Relaxed structures from a DFT study of these cases:
- As in place of one Ta atom 0.6 Å below the N-terminated ε-TaN(10-11) surface
- As in place of one Ta atom 0.9 Å below the N-terminated ε-TaN(10-11) surface
- As in place of one Ta atom 3.3 Å below the N-terminated ε-TaN(10-11) surface
- As in place of one Ta atom 3.7 Å below the N-terminated ε-TaN(10-11) surface

They can include metastable forms, forms that only their symmetry keeps from distorting, and reference structures, such as a clean host or a free molecule. Many lattices were held, and may come from another functional. Learned potentials proposed many of the starting structures, and made any amorphous part.

A slab (1 As, 45 N and 44 Ta atoms), relaxed in rev-vdW-DF2 with the first 33 atoms held:
90
Lattice="9.488 0 0 -3.4012 8.8574 0 0 0 25.2" pbc="T T F"
N 0.359 2.33 5.5
N 5.551 5.282 5.5
N 1.255 8.235 5.5
Ta 6.535 0.306 6.053
Ta 2.239 3.258 6.053
Ta -2.057 6.211 6.053
Ta 0.359 0.523 6.462
N 7.238 2.316 6.462
Ta 5.551 3.475 6.462
N 2.942 5.268 6.462
Ta 1.254 6.428 6.462
N -1.355 8.221 6.462
Ta 3.671 0.74 6.87
Ta -0.625 3.692 6.87
Ta 4.566 6.645 6.87
N 3.864 2.828 7.423
N -0.433 5.78 7.423
N 4.759 8.732 7.423
N 5.551 0.68 7.949
N 1.254 3.633 7.949
N 6.446 6.585 7.949
Ta 7.431 1.608 8.502
Ta 3.134 4.561 8.502
Ta -1.162 7.513 8.502
N 2.942 0.666 8.91
Ta 1.254 1.825 8.91
N -1.355 3.619 8.91
Ta 6.446 4.778 8.91
N 3.837 6.571 8.91
Ta 2.15 7.73 8.91
Ta 4.566 2.043 9.318
Ta 0.27 4.995 9.318
Ta 5.462 7.948 9.318
N -0.432 1.182 9.873
N 4.766 4.129 9.881
N 0.467 7.082 9.875
N 6.444 1.985 10.409
N 2.151 4.929 10.401
N -2.147 7.883 10.402
Ta -0.266 8.816 10.95
Ta 8.324 2.92 10.958
Ta 4.037 5.863 10.95
Ta 6.447 0.176 11.349
N 3.84 1.968 11.366
Ta 2.154 3.124 11.355
N -0.461 4.927 11.368
Ta -2.149 6.08 11.363
N 4.731 7.879 11.354
Ta 0.273 0.397 11.764
Ta 5.468 3.356 11.804
Ta 1.167 6.295 11.771
N 0.466 2.492 12.32
N 5.665 5.435 12.339
N 1.364 8.385 12.311
N 2.153 0.321 12.845
N 3.046 6.223 12.833
N 7.345 3.3 12.871
Ta 4.033 1.255 13.413
Ta -0.272 4.219 13.438
Ta 4.938 7.173 13.399
N 9.043 0.313 13.801
Ta 7.364 1.477 13.8
N 4.735 3.275 13.83
Ta 3.035 4.415 13.79
N 0.426 6.22 13.809
Ta -1.263 7.376 13.817
Ta 1.167 1.688 14.209
Ta 2.074 7.587 14.207
Ta 6.371 4.704 14.326
N 5.668 0.825 14.742
N 6.517 6.766 14.742
N 1.35 3.782 14.76
N 3.039 1.586 15.279
N -1.237 4.497 15.328
N 3.964 7.49 15.288
Ta 4.906 2.613 15.906
Ta 0.676 5.593 15.903
Ta 5.901 8.508 15.865
N 0.425 1.652 16.232
Ta 8.167 2.673 16.19
N 5.43 4.541 16.207
Ta 3.832 5.62 16.198
Ta -0.351 8.595 16.221
N 1.41 7.56 16.263
Ta 6.395 0.114 16.54
Ta 2.068 3.043 16.552
N 6.509 2.009 17.105
N 2.202 4.926 17.146
N -2.014 8.106 17.185
As -1.489 6.295 17.384

A slab (1 As, 45 N and 44 Ta atoms), relaxed in rev-vdW-DF2 with the first 33 atoms held:
90
Lattice="9.488 0 0 -3.4012 8.8574 0 0 0 25.2" pbc="T T F"
N 0.359 2.33 5.5
N 5.551 5.282 5.5
N 1.255 8.235 5.5
Ta 6.535 0.306 6.053
Ta 2.239 3.258 6.053
Ta -2.057 6.211 6.053
Ta 0.359 0.523 6.462
N 7.238 2.316 6.462
Ta 5.551 3.475 6.462
N 2.942 5.268 6.462
Ta 1.254 6.428 6.462
N -1.355 8.221 6.462
Ta 3.671 0.74 6.87
Ta -0.625 3.692 6.87
Ta 4.566 6.645 6.87
N 3.864 2.828 7.423
N -0.433 5.78 7.423
N 4.759 8.732 7.423
N 5.551 0.68 7.949
N 1.254 3.633 7.949
N 6.446 6.585 7.949
Ta 7.431 1.608 8.502
Ta 3.134 4.561 8.502
Ta -1.162 7.513 8.502
N 2.942 0.666 8.91
Ta 1.254 1.825 8.91
N -1.355 3.619 8.91
Ta 6.446 4.778 8.91
N 3.837 6.571 8.91
Ta 2.15 7.73 8.91
Ta 4.566 2.043 9.318
Ta 0.27 4.995 9.318
Ta 5.462 7.948 9.318
N -0.432 1.182 9.87
N 4.765 4.129 9.882
N 0.466 7.082 9.873
N 6.445 1.984 10.409
N 2.15 4.931 10.402
N -2.145 7.879 10.401
Ta -0.265 8.816 10.949
Ta 8.325 2.919 10.958
Ta 4.034 5.864 10.953
Ta 6.44 0.176 11.356
N 3.845 1.968 11.369
Ta 2.161 3.126 11.358
N -0.462 4.927 11.365
Ta -2.151 6.077 11.361
N 4.726 7.881 11.351
Ta 0.273 0.397 11.754
Ta 5.473 3.359 11.807
Ta 1.163 6.296 11.77
N 0.473 2.491 12.313
N 5.665 5.439 12.348
N 1.361 8.382 12.317
N 2.155 0.31 12.842
N 3.039 6.232 12.841
N 7.349 3.301 12.874
Ta 4.031 1.252 13.42
Ta -0.26 4.213 13.433
Ta 4.915 7.176 13.394
N 9.031 0.325 13.763
Ta 7.353 1.479 13.806
N 4.75 3.273 13.835
Ta 3.059 4.424 13.799
N 0.425 6.214 13.799
Ta -1.279 7.372 13.832
Ta 1.172 1.676 14.203
Ta 2.049 7.588 14.226
Ta 6.397 4.709 14.344
N 6.492 6.765 14.714
N 5.657 0.811 14.765
N 1.384 3.774 14.752
N 3.031 1.544 15.291
N -1.188 4.532 15.336
N 3.943 7.505 15.3
Ta 0.739 5.554 15.833
Ta 5.896 8.49 15.822
Ta 4.934 2.588 15.899
N 0.427 1.658 16.219
Ta 8.198 2.699 16.182
N 5.496 4.495 16.215
Ta 3.94 5.64 16.248
N 1.309 7.544 16.299
Ta -0.466 8.575 16.269
Ta 6.37 0.102 16.553
Ta 2.091 3.038 16.555
N 6.551 1.998 17.104
N 2.267 4.933 17.119
N -2.075 8.01 17.245
As 5.862 7.369 18.147

A slab (1 As, 45 N and 44 Ta atoms), relaxed in rev-vdW-DF2 with the first 33 atoms held:
90
Lattice="9.488 0 0 -3.4012 8.8574 0 0 0 25.2" pbc="T T F"
N 0.359 2.33 5.5
N 5.551 5.282 5.5
N 1.255 8.235 5.5
Ta 6.535 0.306 6.053
Ta 2.239 3.258 6.053
Ta -2.057 6.211 6.053
Ta 0.359 0.523 6.462
N 7.238 2.316 6.462
Ta 5.551 3.475 6.462
N 2.942 5.268 6.462
Ta 1.254 6.428 6.462
N -1.355 8.221 6.462
Ta 3.671 0.74 6.87
Ta -0.625 3.692 6.87
Ta 4.566 6.645 6.87
N 3.864 2.828 7.423
N -0.433 5.78 7.423
N 4.759 8.732 7.423
N 5.551 0.68 7.949
N 1.254 3.633 7.949
N 6.446 6.585 7.949
Ta 7.431 1.608 8.502
Ta 3.134 4.561 8.502
Ta -1.162 7.513 8.502
N 2.942 0.666 8.91
Ta 1.254 1.825 8.91
N -1.355 3.619 8.91
Ta 6.446 4.778 8.91
N 3.837 6.571 8.91
Ta 2.15 7.73 8.91
Ta 4.566 2.043 9.318
Ta 0.27 4.995 9.318
Ta 5.462 7.948 9.318
N -0.428 1.178 9.877
N 4.763 4.133 9.877
N 0.466 7.083 9.881
N 6.446 1.981 10.401
N 2.148 4.933 10.406
N -2.145 7.889 10.408
Ta 8.331 2.915 10.949
Ta 4.029 5.867 10.951
Ta -0.267 8.824 10.954
Ta 6.444 0.174 11.352
N 3.837 1.974 11.366
Ta 2.151 3.127 11.359
N -0.456 4.923 11.377
Ta -2.13 6.096 11.379
N 4.73 7.877 11.366
Ta 0.273 0.396 11.776
Ta 5.471 3.351 11.767
Ta 1.161 6.297 11.779
N 0.472 2.482 12.33
N 5.665 5.445 12.319
N 1.358 8.386 12.309
N 7.355 3.283 12.841
N 3.048 6.231 12.848
N 2.16 0.332 12.875
Ta 4.026 1.272 13.419
Ta -0.263 4.206 13.429
Ta 4.927 7.162 13.411
N 9.022 0.304 13.788
Ta 7.34 1.47 13.805
N 4.755 3.286 13.787
Ta 3.047 4.426 13.812
N 0.436 6.216 13.832
Ta -1.232 7.408 13.854
Ta 1.158 1.68 14.239
Ta 6.379 4.649 14.208
Ta 2.055 7.59 14.212
N 5.629 0.817 14.742
N 1.351 3.768 14.761
N 6.541 6.736 14.763
N 3.062 1.709 15.26
N -1.231 4.527 15.345
N 3.907 7.496 15.297
Ta 4.917 2.667 15.83
Ta 0.7 5.526 15.884
Ta 5.692 8.58 15.94
Ta 8.135 2.669 16.217
Ta 3.842 5.635 16.249
N 0.4 1.621 16.306
N 5.599 4.611 16.272
N 1.445 7.491 16.324
Ta 6.352 0.16 16.536
Ta 2.095 3.008 16.525
Ta 7.106 6.03 16.57
As -0.404 7.925 16.642
N 6.445 2.028 17.139
N 2.233 4.922 17.146
N 6.024 7.353 17.44

A slab (1 As, 45 N and 44 Ta atoms), relaxed in rev-vdW-DF2 with the first 33 atoms held:
90
Lattice="9.488 0 0 -3.4012 8.8574 0 0 0 25.2" pbc="T T F"
N 0.359 2.33 5.5
N 5.551 5.282 5.5
N 1.255 8.235 5.5
Ta 6.535 0.306 6.053
Ta 2.239 3.258 6.053
Ta -2.057 6.211 6.053
Ta 0.359 0.523 6.462
N 7.238 2.316 6.462
Ta 5.551 3.475 6.462
N 2.942 5.268 6.462
Ta 1.254 6.428 6.462
N -1.355 8.221 6.462
Ta 3.671 0.74 6.87
Ta -0.625 3.692 6.87
Ta 4.566 6.645 6.87
N 3.864 2.828 7.423
N -0.433 5.78 7.423
N 4.759 8.732 7.423
N 5.551 0.68 7.949
N 1.254 3.633 7.949
N 6.446 6.585 7.949
Ta 7.431 1.608 8.502
Ta 3.134 4.561 8.502
Ta -1.162 7.513 8.502
N 2.942 0.666 8.91
Ta 1.254 1.825 8.91
N -1.355 3.619 8.91
Ta 6.446 4.778 8.91
N 3.837 6.571 8.91
Ta 2.15 7.73 8.91
Ta 4.566 2.043 9.318
Ta 0.27 4.995 9.318
Ta 5.462 7.948 9.318
N -0.429 1.179 9.875
N 4.762 4.132 9.875
N 0.468 7.084 9.88
N 6.443 1.982 10.404
N 2.15 4.932 10.408
N -2.141 7.887 10.406
Ta 8.327 2.917 10.949
Ta 4.031 5.869 10.951
Ta -0.261 8.824 10.955
Ta 6.443 0.173 11.35
N 3.836 1.973 11.372
Ta 2.151 3.124 11.355
N -0.451 4.921 11.37
Ta -2.128 6.093 11.386
N 4.732 7.88 11.361
Ta 0.281 0.399 11.768
Ta 5.461 3.353 11.773
Ta 1.169 6.298 11.785
N 0.474 2.485 12.319
N 5.658 5.443 12.32
N 1.361 8.389 12.312
N 7.341 3.286 12.843
N 2.165 0.315 12.88
N 3.056 6.227 12.851
Ta 4.037 1.256 13.43
Ta -0.264 4.21 13.423
Ta 4.952 7.181 13.406
N 9.037 0.327 13.769
Ta 7.347 1.475 13.793
N 4.735 3.278 13.813
Ta 3.034 4.423 13.838
N 0.448 6.22 13.838
Ta -1.239 7.366 13.809
Ta 1.151 1.684 14.239
Ta 6.353 4.668 14.218
Ta 2.082 7.58 14.222
N 5.649 0.829 14.743
N 1.319 3.768 14.781
N 6.556 6.759 14.78
N 3.077 1.597 15.348
N -1.275 4.533 15.269
N 3.98 7.54 15.274
Ta 4.98 2.678 15.882
Ta 0.628 5.598 15.925
Ta 5.812 8.568 15.947
Ta 8.18 2.698 16.193
Ta 3.742 5.683 16.222
N 0.42 1.621 16.275
N 5.567 4.701 16.295
N 1.621 7.353 16.322
Ta 6.294 0.111 16.53
Ta 2.047 3.035 16.593
Ta -2.307 6.04 16.592
N 6.555 2.054 17.103
As 3.504 0.936 17.242
N 2.192 4.898 17.198
N 6.4 7.544 17.473

A slab (1 As, 45 N and 44 Ta atoms), relaxed in rev-vdW-DF2 with the first 33 atoms held:
90
Lattice="9.488 0 0 -3.4012 8.8574 0 0 0 25.2" pbc="T T F"
N 0.359 2.33 5.5
N 5.551 5.282 5.5
N 1.255 8.235 5.5
Ta 6.535 0.306 6.053
Ta 2.239 3.258 6.053
Ta -2.057 6.211 6.053
Ta 0.359 0.523 6.462
N 7.238 2.316 6.462
Ta 5.551 3.475 6.462
N 2.942 5.268 6.462
Ta 1.254 6.428 6.462
N -1.355 8.221 6.462
Ta 3.671 0.74 6.87
Ta -0.625 3.692 6.87
Ta 4.566 6.645 6.87
N 3.864 2.828 7.423
N -0.433 5.78 7.423
N 4.759 8.732 7.423
N 5.551 0.68 7.949
N 1.254 3.633 7.949
N 6.446 6.585 7.949
Ta 7.431 1.608 8.502
Ta 3.134 4.561 8.502
Ta -1.162 7.513 8.502
N 2.942 0.666 8.91
Ta 1.254 1.825 8.91
N -1.355 3.619 8.91
Ta 6.446 4.778 8.91
N 3.837 6.571 8.91
Ta 2.15 7.73 8.91
Ta 4.566 2.043 9.318
Ta 0.27 4.995 9.318
Ta 5.462 7.948 9.318
N -0.433 1.182 9.872
N 4.764 4.131 9.876
N 0.467 7.08 9.874
N 6.444 1.978 10.404
N 2.152 4.92 10.403
N -2.145 7.889 10.424
Ta -0.263 8.831 10.932
Ta 8.319 2.922 10.951
Ta 4.038 5.864 10.953
Ta 6.443 0.17 11.359
N 3.849 1.976 11.353
Ta 2.149 3.115 11.362
N -0.46 4.933 11.389
Ta -2.146 6.084 11.375
N 4.729 7.873 11.366
Ta 0.258 0.412 11.761
Ta 5.463 3.349 11.775
Ta 1.187 6.281 11.765
N 0.445 2.491 12.31
N 5.666 5.44 12.347
N 1.352 8.38 12.317
N 2.149 0.391 12.803
N 3.057 6.227 12.843
N 7.335 3.27 12.851
Ta 4.029 1.268 13.401
Ta -0.27 4.191 13.425
Ta 4.909 7.158 13.432
N 9.038 0.293 13.816
Ta 7.348 1.457 13.804
N 4.718 3.246 13.813
Ta 3.04 4.416 13.805
N 0.478 6.169 13.815
As -1.135 7.424 13.778
Ta 1.144 1.697 14.208
Ta 2.059 7.589 14.224
Ta 6.322 4.601 14.25
N 5.646 0.82 14.757
N 1.357 3.761 14.771
N 6.406 6.657 14.866
N 3.008 1.553 15.257
N -1.273 4.55 15.295
N 3.899 7.5 15.296
Ta 4.922 2.589 15.902
Ta 0.689 5.551 15.895
Ta 5.815 8.543 15.903
Ta 8.163 2.698 16.229
Ta 3.89 5.634 16.224
Ta -0.427 8.579 16.217
N 0.414 1.652 16.287
N 5.585 4.535 16.319
N 1.309 7.553 16.261
Ta -2.276 5.989 16.546
Ta 6.363 0.109 16.561
Ta 2.078 3.029 16.561
N 6.519 2.002 17.123
N 2.245 4.941 17.112
N -2.089 7.896 17.083

A slab (1 As, 45 N and 44 Ta atoms), relaxed in rev-vdW-DF2 with the first 33 atoms held:
90
Lattice="9.488 0 0 -3.4012 8.8574 0 0 0 25.2" pbc="T T F"
N 0.359 2.33 5.5
N 5.551 5.282 5.5
N 1.255 8.235 5.5
Ta 6.535 0.306 6.053
Ta 2.239 3.258 6.053
Ta -2.057 6.211 6.053
Ta 0.359 0.523 6.462
N 7.238 2.316 6.462
Ta 5.551 3.475 6.462
N 2.942 5.268 6.462
Ta 1.254 6.428 6.462
N -1.355 8.221 6.462
Ta 3.671 0.74 6.87
Ta -0.625 3.692 6.87
Ta 4.566 6.645 6.87
N 3.864 2.828 7.423
N -0.433 5.78 7.423
N 4.759 8.732 7.423
N 5.551 0.68 7.949
N 1.254 3.633 7.949
N 6.446 6.585 7.949
Ta 7.431 1.608 8.502
Ta 3.134 4.561 8.502
Ta -1.162 7.513 8.502
N 2.942 0.666 8.91
Ta 1.254 1.825 8.91
N -1.355 3.619 8.91
Ta 6.446 4.778 8.91
N 3.837 6.571 8.91
Ta 2.15 7.73 8.91
Ta 4.566 2.043 9.318
Ta 0.27 4.995 9.318
Ta 5.462 7.948 9.318
N -0.432 1.181 9.873
N 4.766 4.134 9.875
N 0.468 7.079 9.873
N 6.444 1.979 10.413
N 2.152 4.929 10.395
N -2.151 7.879 10.405
Ta 8.328 2.914 10.954
Ta 4.037 5.865 10.953
Ta -0.261 8.813 10.972
N 3.816 1.987 11.304
Ta 2.145 3.133 11.35
Ta 6.438 0.17 11.369
N -0.46 4.918 11.368
Ta -2.146 6.073 11.357
N 4.725 7.872 11.362
Ta 0.255 0.389 11.778
Ta 5.463 3.35 11.783
Ta 1.177 6.293 11.773
N 0.473 2.485 12.335
N 5.661 5.444 12.329
N 1.372 8.326 12.277
N 2.076 0.277 12.815
N 7.346 3.287 12.853
N 3.054 6.25 12.858
Ta -0.256 4.218 13.423
Ta 4.925 7.179 13.422
As 3.87 1.493 13.47
N 9.042 0.322 13.834
Ta 7.372 1.483 13.825
Ta 3.06 4.458 13.827
N 0.449 6.227 13.817
Ta -1.246 7.378 13.818
N 4.759 3.33 13.866
Ta 6.369 4.664 14.235
Ta 2.059 7.653 14.209
Ta 1.179 1.678 14.253
N 5.731 0.85 14.831
N 1.367 3.788 14.773
N 6.551 6.746 14.767
N -1.241 4.56 15.309
N 3.939 7.512 15.306
N 3.055 1.629 15.554
Ta 5.001 2.665 15.936
Ta 0.654 5.619 15.893
Ta 5.854 8.551 15.905
Ta 8.197 2.721 16.25
Ta 3.885 5.673 16.246
Ta -0.427 8.582 16.249
N 0.427 1.682 16.306
N 5.642 4.654 16.307
N 1.342 7.604 16.265
Ta 6.4 0.13 16.585
Ta 2.038 3.126 16.595
Ta -2.212 6.047 16.569
N 2.221 5.037 17.131
N 6.549 2.039 17.16
N -2.077 7.926 17.159

A slab (1 As, 45 N and 44 Ta atoms), relaxed in rev-vdW-DF2 with the first 33 atoms held:
90
Lattice="9.488 0 0 -3.4012 8.8574 0 0 0 25.2" pbc="T T F"
N 0.359 2.33 5.5
N 5.551 5.282 5.5
N 1.255 8.235 5.5
Ta 6.535 0.306 6.053
Ta 2.239 3.258 6.053
Ta -2.057 6.211 6.053
Ta 0.359 0.523 6.462
N 7.238 2.316 6.462
Ta 5.551 3.475 6.462
N 2.942 5.268 6.462
Ta 1.254 6.428 6.462
N -1.355 8.221 6.462
Ta 3.671 0.74 6.87
Ta -0.625 3.692 6.87
Ta 4.566 6.645 6.87
N 3.864 2.828 7.423
N -0.433 5.78 7.423
N 4.759 8.732 7.423
N 5.551 0.68 7.949
N 1.254 3.633 7.949
N 6.446 6.585 7.949
Ta 7.431 1.608 8.502
Ta 3.134 4.561 8.502
Ta -1.162 7.513 8.502
N 2.942 0.666 8.91
Ta 1.254 1.825 8.91
N -1.355 3.619 8.91
Ta 6.446 4.778 8.91
N 3.837 6.571 8.91
Ta 2.15 7.73 8.91
Ta 4.566 2.043 9.318
Ta 0.27 4.995 9.318
Ta 5.462 7.948 9.318
N -0.447 1.187 9.854
N 4.77 4.129 9.881
N 0.474 7.087 9.885
N 6.438 1.978 10.416
N 2.159 4.909 10.406
N -2.154 7.883 10.391
Ta 8.315 2.932 10.94
Ta 4.036 5.848 10.961
Ta -0.244 8.849 11.01
N 3.868 1.962 11.319
Ta 6.416 0.166 11.366
Ta 2.189 3.094 11.358
N -0.452 4.937 11.363
Ta -2.136 6.089 11.369
N 4.699 7.857 11.356
Ta 0.211 0.383 11.732
Ta 5.429 3.306 11.821
Ta 1.198 6.288 11.786
N 0.448 2.509 12.268
N 5.672 5.431 12.326
N 1.384 8.318 12.305
N 1.992 0.313 12.705
N 7.361 3.303 12.834
N 3.07 6.208 12.893
Ta -0.232 4.246 13.414
Ta 4.944 7.152 13.422
N 9.018 0.293 13.789
Ta 7.394 1.5 13.811
Ta 3.134 4.363 13.825
Ta -1.221 7.439 13.775
N 4.865 3.277 13.874
N 0.474 6.268 13.858
Ta 1.086 1.701 14.115
Ta 6.414 4.662 14.224
Ta 2.094 7.656 14.228
As 3.432 0.921 14.691
N 1.393 3.76 14.74
N 6.621 6.763 14.763
N 5.899 0.78 14.914
N -1.185 4.565 15.327
N 4.003 7.456 15.301
Ta 5.101 2.543 15.889
Ta 0.751 5.563 15.901
Ta 5.94 8.52 15.896
N 0.504 1.632 16.222
Ta 8.285 2.69 16.214
Ta 3.931 5.627 16.231
N 5.675 4.602 16.289
N 1.478 7.553 16.441
Ta 6.575 0.052 16.635
Ta 2.197 2.893 16.572
Ta -2.181 6.032 16.568
Ta -0.215 8.605 16.893
N 2.324 4.833 17.099
N 6.713 1.959 17.175
N -2.065 7.889 17.237
N 3.507 1.648 17.444
